| compound | space group | theory | volumetric mass density [g/cc] | formation energy with respect to competing phases [meV atom⁻¹] | cohesive energy Ec [eV per atom] | total density of states (TDOS) at EF [per eV per atom] |
|---|---|---|---|---|---|---|
| Zr3TaC2N2 | R-3m | r2SCAN | 8.74 | -3 | 7.66 | 0.29 |